Simulation summary

The (100) surface of MnGe4Se5 [I4] (8.7 Å film) was studied in DFT (PBEsol), where its conduction band minimum below the vacuum level equals 3.79 eV.
Within HISS+SOC, the (100) face of PbClI [P4/nmm] (film thickness 7.1 Å) is found to have a conduction band minimum below the vacuum level of 4.36 eV.
Within r2SCAN meta-GGA, a free-standing 2D crystal of germanium monosulfide (remark: doubtful) is found to have a conduction band minimum below the vacuum level of 3.92 eV.
Within DFT-LDA, a (100)-oriented slab of HgTlCl (thickness ≈ 9 Å, indices referred to the ordered cell, Br substituted for the outermost Cl) is found to have a conduction band minimum below the vacuum level of 4.30 eV.
Within HSE06 hybrid DFT, the (11-20) surface of MgHfAs2 [R-3m] (11.4 Å film) is found to have a conduction band minimum below the vacuum level of 4.24 eV.
The (100) face of CsLi₂Sb [Pmmn] (film thickness 14.3 Å) was studied in HSE06 hybrid DFT, where its conduction band minimum below the vacuum level equals 2.10 eV.
Within r2SCAN-L, the (001) face of KGaH₂ [Cmcm] (film thickness 4.5 Å) is found to have a conduction band minimum below the vacuum level of 1.64 eV.
Within OFR2, the (101̄0) face of Zn₆Se₅Te [P31m] (film thickness 18.1 Å) is found to have a conduction band minimum below the vacuum level of 3.84 eV.
The (001) face of silver orthosilicate [P4₂/n] (film thickness 4.6 Å) was studied in DFT (PBEsol), where its conduction band minimum below the vacuum level equals 5.35 eV.
Within DFT (PBEsol), a neutral O vacancy (V_O) in a sheet of LaOAt (24-site supercell) is found to have a conduction band minimum below the vacuum level of 2.81 eV.
The (010) face of Hg₅SeTe₄ [Cm] (film thickness 4.6 Å) was studied in r2SCAN meta-GGA, where its conduction band minimum below the vacuum level equals 3.76 eV.
The (010) surface of CaH2F4 [Fddd] (12.6 Å film) was studied in DFT (PBEsol), where its conduction band minimum below the vacuum level equals 1.52 eV.
The (100) face of Fr₂TaOCl₅ [I4mm] (film thickness 3.5 Å) was studied in r2SCAN+D3(BJ)-ATM, where its conduction band minimum below the vacuum level equals 3.40 eV.
The (001) surface of Pb5SSe4 [I4/m] (12.1 Å film) was studied in DFT (PBEsol), where its conduction band minimum below the vacuum level equals 3.52 eV.
A (110)-oriented slab of La₃CuO₆ (thickness ≈ 10 Å, indices referred to the ordered cell, S substituted for the outermost O) was studied in r2SCAN meta-GGA, where its conduction band minimum below the vacuum level equals 5.27 eV.
Within r2SCAN+D3(BJ)-ATM, the (11-20) surface of CsPdO6I [P312] (7.7 Å film) is found to have a conduction band minimum below the vacuum level of 5.75 eV.
A sheet of Mg3H4Si2O9 [P31m] (2 layers) was studied in HSE12 (remark: doubtful), where its conduction band minimum below the vacuum level equals 0.56 eV.
The (311) face of silicon-I (slab thickness 6.6 Å, H-passivated) was studied in r2SCAN meta-GGA, where its conduction band minimum below the vacuum level equals 3.34 eV.
Within MS-B86bl, the (001) face of SrGeSe₃ [C2/m] (film thickness 18.8 Å) is found to have a conduction band minimum below the vacuum level of 3.25 eV.
The (100) surface of InAlAsSb [Pmn21] (6.5 Å film) was studied in DFT-LDA, where its conduction band minimum below the vacuum level equals 4.57 eV.
Within r2SCAN meta-GGA, the (001) face of SnF₃ [Fm3̄m] (film thickness 8.7 Å) is found to have a conduction band minimum below the vacuum level of 3.96 eV.
Within HISS, a (101̄1)-oriented slab of AlP₃ (approximately 10 Å thick) (remark: doubtful: this k-mesh is coarse for a metal) is found to have a conduction band minimum below the vacuum level of 3.71 eV.
The (100) face of Cs₂SnCl₂I₂ [I4/mmm] (film thickness 8.3 Å) was studied in DFT (PBEsol), where its conduction band minimum below the vacuum level equals 2.89 eV.
Within HSE06 hybrid DFT, a free-standing 2D crystal of SrGe₂As₂ [R3̄m] (3 layers thick) is found to have a conduction band minimum below the vacuum level of 3.66 eV.